Calculated properties

Within ωB97M-V/SMD//B3LYP-D4, the first transition state in the aqueous cleavage of the In-N bond of In(OH)F(H2O)-NHIn(OH)2(H2O) (a cluster model of InN) by H2O2 (keeping its O-O bond) (3 further explicit waters, etchant at 1 mol/L, a path on which the metal first binds the new group; at this point: In-O forms) is found to have an In-N Wiberg bond order (bond to the leaving group) of 0.45, an IAO charge on the central In atom of 1.58 e, a net atomic charge of the leaving N from IAO population analysis of -1.00 e and a Wiberg index of the developing In···O bond of 0.07.